crystal, space group, functional, plasma frequency [eV], rms Fermi velocity [×10⁵ m/s], resistivity times mean free path [×10⁻¹⁶ Ω m²], lowest plasma frequency [eV], highest plasma frequency [eV], resistivity times mean free path along best axis [×10⁻¹⁶ Ω m²]
Sr3Pt8Au, R3m, DFT (r2SCAN), 4.06, 4.26, 14.8, 3.95, 4.11, 14.4
tetragonal Au5Sb3, "P4/mmm, no. 123", DFT (r2SCAN), 6.65, 10.6, 12.3, 6.61, 6.66, 11.9
tetragonal Ag3BiPd4, "I4/mmm, no. 139", DFT (r2SCAN), 5.10, 7.36, 14.5, 4.29, 5.47, 12.5
rhombohedral Li3Mn3S8V, "R-3m, no. 166", DFT (r2SCAN), 1.59, 1.83, 40.9, 0.87, 1.84, 30.9